Simulation summary

single sulfur atom substituted into the rhodium lattice 3.7 Å beneath the (100) face by rev-vdW-DF2 (remark: this method missed its lab check on pure metals) => E_f(S_Rh) referenced to H2S(g) − H2(g) and solid Rh 1.09 eV
Si-terminated tetragonal MoSi2(112) with one Mo atom 3.1 Å below the surface replaced by S, S shifts off the site during geometry optimization by RPBE on rescaled rev-vdW-DF2 geometries (remark: the same calculation in rev-vdW-DF2 missed its lab check on pure metals) => E_f(S_Mo) referenced to H2S(g) − H2(g) and solid Mo 4.35 eV, segregation energy relative to the equivalent site 5.0 Å below the surface (negative if this site is favored) -0.78 eV
single gallium atom substituted into the ruthenium lattice 4.6 Å beneath the (10-10) face by r²SCAN+rVV10 on rescaled rev-vdW-DF2 geometries (remark: the same calculation in rev-vdW-DF2 missed its lab check on pure metals) => substitutional incorporation energy (Ga source: gaseous GaH3 minus 3/2 H2, Ru sink: crystalline Ru) -1.64 eV